First-principles data

formula	symmetry	functional	result
niobium tin antimonide (Nb12Sn3Sb)	Fm-3, #202	DFT-r2SCAN	largest atom-resolved magnetic moment 0.03 Bohr magnetons; saturation magnetization 0.03 T; magnitude of the spin polarization at the Fermi level 10 %
SrIn2AsP	P6_3mc, #186	DFT-HSE06	theoretical smallest direct gap 0.65 eV
Hf-Os-Hg compound Hf6Os5Hg	P4/mmm, #123	DFT-PBEsol	formation energy -0.6 eV per atom
lanthanum gold oxide (LaAuO2)	P2/c, #13	DFT-r2SCAN	G 32 GPa; E-modulus 88 GPa